Task: estimate the r2SCAN+rVV10 result for NiV2Se4S2 (C2/m).
Answer: mean interband ε2 from 800 to 2500 nm 12

Q: What does r2SCAN give for ScMo5 (Cmmm)?
A: The formation energy is 0.02 eV per atom.